DFT results

| formula | space group | case | theory | remark | polaron self-trapping energy [eV] |
|---|---|---|---|---|---|
| Na2Li(NH2)3 | P4_2/m | self-localized electron | r2SCAN | no self-trapped carrier was found | 0.00 |
| MgSc2S4 | Fd-3m | self-trapped hole | r2SCAN | no self-trapped carrier was found | 0.00 |